Simulation summary

formula & symmetry & case & method & remark & result \\
\hline
Hf₂TaGe₆ & C222 & (001)-oriented surface, film thickness 13.8 Å & HSE06 hybrid DFT & - & computed bandgap 0.00 eV \\
TiRu₃Al₂ & Cmmm & (010)-oriented surface, film thickness 6.3 Å & r2SCAN meta-GGA & - & surface energy σ 2.34 J m⁻² \\
RuCuAl₃ & I4mm & - & MACE-MPA-0 (machine-learned potential) & - & bulk modulus B 155 GPa \\
Cu₅Al₂ & R3̄m & - & EAM (force field) & - & bulk modulus B 151 GPa \\
Pt₃AgCu₈ & C2/m & (001)-oriented surface, film thickness 19.2 Å & DFT (PBEsol) & doubtful: the cells may differ in a second way, such as a distortion that only some of them made, so their differences needn't come from the stated change & surface energy σ 1.76 J m⁻² \\
ordered InSbSe₀.₅S₀.₅ & Pm & - & r²SCAN+D3(BJ) & - & hole effective mass (harmonic mean over directions) 0.799 m_e; mixing enthalpy with respect to Pm InSbSe and Pm InSbS -2.716 meV atom⁻¹ \\
SnPt₂O₆ & - & neutral Pt monovacancy in a sheet, 27-atom supercell & DFT (PBEsol) & doubtful & E_vac − E_VBM 7.48 eV \\
Ti8C5 & R-3m & Mn substituting for Ti (3-fold site), 1 in 16 & r2SCAN meta-GGA & - & unit-cell parameter a 6.103 Å; unit cell dimension c 14.82 Å; ⟨d⟩ from the doped site to its 3 NNs 2.065 Å; change in cell volume per atom -0.793 % \\
PdTl₂ & I4/mcm & (101)-oriented surface, film thickness 4.4 Å & r²SCAN+SOC & doubtful: it includes the strain energy of another functional's geometry & surface energy σ 0.57 J m⁻² \\
Sr₂CuF₆ & Cmce & - & DD-r²SCANH & - & computed energy separation between the highest filled and lowest empty states 10.35 eV; maximum local spin moment 0.882 μB \\
Sr₄Au₂N & I4/mmm & (001)-oriented surface, film thickness 15.7 Å & r2SCAN meta-GGA & doubtful & near-Fermi-level density of states (DOS, window half-width ≈ 0.2 eV) 0.508 states/eV per atom \\
Ni₂SeTe₂ & P1̄ & (001)-oriented surface, film thickness 9.9 Å & r²SCAN+rVV10 & - & work function 4.82 eV \\
Zn₂AlTe₄ & P4̄2m & substitutional Mn on the Zn site, 1/8 substitution & HSE06 hybrid DFT & - & near-Fermi-level density of states (DOS, window half-width ≈ 0.4 eV) 0.385 states/eV per atom; spin polarization near E_F 37.45 %; net magnetic moment of the simulation cell (spin only) 1.309 μB; maximum local spin moment 4.399 μB \\
Cu₂CdSnSSe₃ & Cm & - & HSE06 hybrid DFT & doubtful & computed largest gap near E_F 0.742 eV \\
In2PAs & Pmn21 & (100) surface, 6.3 Å film & HISS & - & electron affinity (EA) 4.37 eV \\
Sr2ZrTiO6 & C2/m & Rb substituting for Sr, 1 in 6 & HSE06 hybrid DFT & doubtful: it includes the strain energy of another functional's geometry & energy of substitution 5.83 eV \\